Compound & Space group & Functional & Result \\
\hline
hardystonite (Ca2ZnSi2O7) & - & r²SCAN & magnetization M 0.0 Bohr magnetons per atom \\
Ca2HgP2 & No. 59 & HSE06 & mean atomic volume 24 Å³ per atom \\